Computed values

BeGeN₂ (Pmc2₁, No. 26) / HSEsol / net magnetic moment μ: 0.00 Bohr magnetons per atom
MoSiN4 (R3m) / r2SCAN meta-GGA / net magnetic moment μ: 0.00 Bohr magnetons per atom
F₅MoNTl₃ (P1, No. 1) / r²SCANh (remark: the magnetic order is undecided) / net magnetic moment μ: 0.10 Bohr magnetons per atom
GaRbS₂ (C2/c, No. 15) / r2SCAN meta-GGA / net magnetic moment μ: 0.00 Bohr magnetons per atom
In₄S₇Sc (C2/m, No. 12) / r²SCAN+rVV10 / net magnetic moment μ: 0.00 Bohr magnetons per atom
AlB₂Hf₂Ir₅ (P4/mbm, No. 127) / DFT (PBEsol) / net magnetic moment μ: 0.00 Bohr magnetons per atom
barium oxide (P6₃/mmc, No. 194) / r2SCAN meta-GGA / net magnetic moment μ: 0.00 Bohr magnetons per atom
coesite (silica) / r2SCAN meta-GGA / net magnetic moment μ: 0.00 Bohr magnetons per atom
B₂RuSc₂ (Cmmm, No. 65) / r2SCAN meta-GGA / net magnetic moment μ: 0.00 Bohr magnetons per atom
As₂B₅O₂₆P₄PtV (P2, No. 3) / r2SCAN meta-GGA / net magnetic moment μ: 0.00 Bohr magnetons per atom
GaNO₂Zn₂ (Cmc2₁, No. 36) / HSE06 hybrid DFT / net magnetic moment μ: 0.00 Bohr magnetons per atom
BrClCsInO₄W (P-1, No. 2) / HSE06 hybrid DFT / net magnetic moment μ: 0.00 Bohr magnetons per atom
Cd₂GeMgSe₂Te₂ (P3m1, No. 156) / r²SCAN+rVV10 / net magnetic moment μ: 0.00 Bohr magnetons per atom
Bi₄S (R-3m, No. 166) / r2SCAN meta-GGA / net magnetic moment μ: 0.00 Bohr magnetons per atom
2H-CoCuO₂ / r2SCAN meta-GGA / net magnetic moment μ: 0.00 Bohr magnetons per atom
BaHfNb₇O₂₄Rb₇ (R3m, No. 160) / r2SCAN meta-GGA / net magnetic moment μ: 0.00 Bohr magnetons per atom
Cd₂HgTe₃ (Cmc2₁, No. 36) / r²SCAN+rVV10 / net magnetic moment μ: 0.00 Bohr magnetons per atom
Cu₂F₃KS₂Si (P-4, No. 81) / HSE06 hybrid DFT / net magnetic moment μ: 0.00 Bohr magnetons per atom
Sr2Ga2O5 (Ima2) / r2SCAN meta-GGA / net magnetic moment μ: 0.00 Bohr magnetons per atom
Pt2VO6 (P2/m) / r²SCAN+U / net magnetic moment μ: 0.00 Bohr magnetons per atom
Y4Te3Se (P-3m1) / r²SCAN+rVV10 / net magnetic moment μ: 0.00 Bohr magnetons per atom
Cl₃CsGa (Fm-3m, No. 225) / r²SCAN+rVV10 / net magnetic moment μ: 0.00 Bohr magnetons per atom
C₁₀MgSi₁₀ (R3m, No. 160) / HSE06 hybrid DFT / net magnetic moment μ: 0.00 Bohr magnetons per atom
molybdenum dichloride dioxide (R32, No. 155) / r2SCAN meta-GGA / net magnetic moment μ: 0.00 Bohr magnetons per atom
Fe₃Sn₂Zn (P6/mmm, No. 191) / r2SCAN meta-GGA / net magnetic moment μ: 0.00 Bohr magnetons per atom
CdCuTi₆ (Pm-3, No. 200) / r2SCAN meta-GGA / net magnetic moment μ: 0.00 Bohr magnetons per atom
TaNbN2 (P-6) / r2SCAN meta-GGA / net magnetic moment μ: 0.00 Bohr magnetons per atom
Li3MgPd2H12 (P-4m2) / r2SCAN meta-GGA / net magnetic moment μ: 0.00 Bohr magnetons per atom
rhodium vanadate (P4₃, No. 78) / r2SCAN meta-GGA / net magnetic moment μ: 0.00 Bohr magnetons per atom
KNaO₆Sb₂ (R-3, No. 148) / r2SCAN meta-GGA / net magnetic moment μ: 0.00 Bohr magnetons per atom
Y3Cu3O8 (Cmc21) / r²SCAN+U / net magnetic moment μ: 0.00 Bohr magnetons per atom
CuIn (P6/mmm, No. 191) / r²SCAN+rVV10 / net magnetic moment μ: 0.00 Bohr magnetons per atom